Calculated properties

When ordered In1.5Ga0.5O3 [Ia-3, #206] is calculated with HSE06, the net spin moment is 0.0 Bohr magnetons per atom.
We ran r2SCAN on Hf2CSb2 [P-3m1, #164] and found that its D_calc is 9.51 g/cc, its energy above the lowest-energy combination of other phases is 47 meV atom⁻¹, its E_coh is 5.78 eV per atom and its D(E_F) is 0.26 per eV per atom.
We ran r2SCAN on CuTiS2 [R3m, #160] and found that its D_calc is 4.45 g/cc, its energy above the lowest-energy combination of other phases is 77 meV atom⁻¹ and its E_coh is 4.72 eV per atom.
We ran r²SCAN+rVV10 on the (01-1) surface of Tl2WO4 [P-1] and found that its surface energy σ is 0.4 J/m^2.
We ran r²SCAN+rVV10 on Nb3TeI7 [P3m1, #156] and found that its D_calc is 6.07 g/cc, its energy above the lowest-energy combination of other phases is -39 meV atom⁻¹ and its E_coh is 3.67 eV per atom.
We ran r²SCAN+rVV10 on Zr2O2SeS [P21] and found that its net spin moment is 0.0 Bohr magnetons per atom.
When CeNb2C3 [P-3m1, #164] is calculated with PBEsol, the calculated band gap is 0.0 eV.
We ran r²SCAN+rVV10 on NaBa7MnMo7O32 [P-4, #81] and found that its bulk modulus B_0 is 62 GPa.
When a (0001)-oriented surface of Zn2ScTe4 [P-3m1, #164] is calculated with r²SCAN+rVV10, the WF is 6.2 eV.
When Ga4Al2O9 [C2/m, #12] is calculated with HSE06, the E_form is -2.3 eV per atom.
We ran r2SCAN on the (112) surface of Sr10GaGe5 [I422] and found that its r2SCAN energy change on adsorption of CH4 without dissociation is -0.16 eV.
We ran HSE06 on PbMg2O4 [Imma, #74] and found that its calculated minimum direct band gap is 2.54 eV and its calculated E_g (with SOC) is 2.54 eV.